Task: estimate the HSE06 result for the complex formed by an oxygen-site vacancy and nitrogen substituting for oxygen (V_O–N_O) in theta-aluminium oxide (No. 12) (charge 0, spin 1/2, on the O site with 3 Al at a mean 1.83 Å and the O site with 4 Al at a mean 1.93 Å, about Cs symmetry, nucleus: Al with 4 O at 1.87 to 1.95 Å and 1 N at 1.89 Å, 3.43 Å from the atom with the most spin, mean of 2 alike) (remark: this charge is never the stable one; the isotropic part lacks core polarization).
Answer: principal ²⁷Al hyperfine value (smallest in size) 1.23 MHz, principal ²⁷Al hyperfine value (middle in size) 1.35 MHz and principal ²⁷Al hyperfine value (largest in size) 12.9 MHz

Task: estimate the HSE06 result for Al on Hf's site next to N on O's site in HfO2 (Pca21) (charge +3, spin 1/2, on the O site with 3 Hf at a mean 2.10 Å, about C1 symmetry, nucleus: Al with 4 O at 1.79 to 1.89 Å, 1 N at 1.95 Å and 2 Hf at 2.89 to 2.91 Å, part of the defect, 1.95 Å from the atom with the most spin) (remark: the electron may be partly the host's own; the isotropic part lacks core polarization).
Answer: principal ²⁷Al hyperfine value (smallest in size) 26.3 MHz, principal ²⁷Al hyperfine value (middle in size) 26.9 MHz and principal ²⁷Al hyperfine value (largest in size) 42.3 MHz

Q: What does HSE06 give for the complex formed by an aluminum-site vacancy and silicon substituting for aluminum (V_Al–Si_Al) in wurtzite aluminium nitride (No. 186) (charge -1, spin 1/2, about C1 symmetry, nucleus: Al with 4 N at 1.89 to 1.90 Å, 4.62 Å from the atom with the most spin) (remark: the isotropic part lacks core polarization)?
A: The principal ²⁷Al hyperfine value (smallest in size) is 4.26 MHz, the principal ²⁷Al hyperfine value (middle in size) is 4.28 MHz and the principal ²⁷Al hyperfine value (largest in size) is 7.49 MHz.

Task: estimate the HSE06 result for Al on Hf's site next to Ti on Hf's site in HfZrO4 (Pc) (polar orthorhombic phase, Hf and Zr in alternate (001) planes, charge -2, spin 1/2, about C1 symmetry, nucleus: Al with 6 O at 1.89 to 2.10 Å, part of the defect, 3.61 Å from the atom with the most spin) (remark: the isotropic part lacks core polarization).
Answer: principal ²⁷Al hyperfine value (smallest in size) -0.03 MHz, principal ²⁷Al hyperfine value (middle in size) -0.09 MHz and principal ²⁷Al hyperfine value (largest in size) 1.30 MHz

Task: estimate the HSE06 result for the complex formed by boron substituting for silicon and aluminum substituting for silicon (B_Si–Al_Si) in HfSiO4 (hafnium orthosilicate) (No. 141) (charge -1, spin 1/2, about Cs symmetry, nucleus: Al with 4 O at 1.72 to 1.73 Å, part of the defect, 3.2 Å from the atom with the most spin) (remark: the isotropic part lacks core polarization).
Answer: principal ²⁷Al hyperfine value (smallest in size) -0.37 MHz, principal ²⁷Al hyperfine value (middle in size) -1.71 MHz and principal ²⁷Al hyperfine value (largest in size) -1.89 MHz